Calculated properties

We ran r²SCAN+rVV10 on a-Zn0.75W0.13In0.12O1.32 (remark: a learned potential made the glass) and found that its density ρ is 6.129 g/cc, its Young's modulus (Y) is 84.0 GPa, its mean coordination of the cations is 4.50, its average distance between bonded atoms is 1.988 Å and its energy of formation from the elements is -1.74 eV per atom.
When amorphous Ge29Sb18S53 is calculated with r²SCAN+rVV10 (remark: a learned potential made the glass), the density ρ is 3.832 g/cc, the Young's modulus (Y) is 26.5 GPa, the average number of nearest neighbors per atom is 2.78, the average distance between bonded atoms is 2.396 Å and the energy of formation from the elements is -0.186 eV per atom.
When amorphous aluminum strontium oxynitride (Al0.54Sr0.46O0.596N0.449) is calculated with r²SCAN+rVV10 (remark: a learned potential made the glass), the density ρ is 3.901 g/cc, the Young's modulus (Y) is 98.5 GPa, the mean coordination of the cations is 4.94, the average distance between bonded atoms is 2.283 Å and the energy of formation from the elements is -2.30 eV per atom.
We ran r2SCAN on a-Hf0.65Al0.21Nb0.14O1.96 (remark: a learned potential made the glass) and found that its ε(0) is 18.5.
We ran r²SCAN+rVV10 on a-Al0.86Si0.14Ox (remark: a learned potential made the glass) and found that its density ρ is 3.098 g/cc, its Young's modulus (Y) is 153 GPa, its mean coordination of the cations is 4.59, its average distance between bonded atoms is 1.795 Å and its energy of formation from the elements is -3.17 eV per atom.
When amorphous Fe0.71Zr0.17Co0.12 alloy is calculated with r2SCAN (remark: a learned potential made the glass), the density ρ is 7.571 g/cc, the average number of nearest neighbors per atom is 12.5, the average distance between bonded atoms is 2.685 Å and the energy of formation from the elements is 0.0433 eV per atom.
When amorphous Sn45Zn40W15 oxide is calculated with r2SCAN (remark: a learned potential made the glass), the ε(0) is 15.8.
We ran a learned potential on a-Al0.71Si0.2Mg0.09O1.55 and found that its density ρ is 2.776 g/cc, its number of atoms per unit volume is 82.41 atoms/nm³ and its average cation CN is 4.356.
When amorphous Zr54Ta27Hf19 oxide is calculated with r²SCAN with HSE06's shift (remark: a learned potential made the glass), the calculated E_Tauc is 4.85 eV and the n at 633 nm is 2.176.
We ran r²SCAN with HSE06's shift on a-N-Si (45 at.% Si, balance N, 3.076 g/cc) (remark: a learned potential made the glass; this method failed a lab check: refractive index) and found that its n at 633 nm is 2.217.
When a-Si-S-Se (30 at.% S and 20 at.% Se, balance Si) is calculated with r²SCAN+rVV10 (remark: a learned potential made the glass), the density ρ is 2.453 g/cc, the Young's modulus (Y) is 32.3 GPa, the average number of nearest neighbors per atom is 3.01, the average distance between bonded atoms is 2.258 Å and the energy of formation from the elements is -0.323 eV per atom.
We ran r²SCAN with HSE06's shift on a-Zr0.73Si0.27Ox (remark: a learned potential made the glass) and found that its calculated E_Tauc is 5.26 eV and its n at 633 nm is 2.008.